At the r2SCAN level, intermetallic Nb5Mo4Ru [P4/mmm] shows a cell volume per atom of 16.5 Å³ per atom.

According to HSE06, NaAgInGaTe4 [I-4] has a cell volume per atom of 34.2 Å³ per atom.

At the PET-MAD-S 1.6 (machine-learned potential) level, intermetallic ScAu8Ag2 [C2/m] shows a cell volume per atom of 17.8 Å³ per atom.

At the HSE06 level, GaAl3P3Bi [R3m] shows a cell volume per atom of 22.9 Å³ per atom.

According to MACE-MPA-0+D3(BJ) (machine-learned potential), CsK2OCl [P4/mbm] has a cell volume per atom of 29.4 Å³ per atom.

According to PET-OMat-S (machine-learned potential), intermetallic Be2Ru [P63/mmc] has a cell volume per atom of 9.6 Å³ per atom.

According to PBEsol, Ba3Ag2Zn4 [C2/m] has a cell volume per atom of 27.2 Å³ per atom.

At the PBEsol level, the cesium silver lead chloride Cs2AgPbCl6 [Fm-3m] shows a cell volume per atom of 29.8 Å³ per atom.